Computed values

Cu2InMnSe4 (I-42m) was studied in DFT-PBEsol, where its DOS within ~0.2 eV of E$_F$ equals 0.308 states/eV per atom, its spin polarisation near the Fermi level equals 99.22 % and its maximum site-projected spin moment equals 3.719 μB.
Within DFT-HSE06, Cu$_3$Sr$_2$O$_5$ (Cmmm) (-1% (010) biaxial strain) is found to have a DOS within ~0.2 eV of E$_F$ of 0.211 states/eV per atom, a strain energy of 0.296 meV per atom and a mean biaxial stress (tension positive) of -0.286 GPa.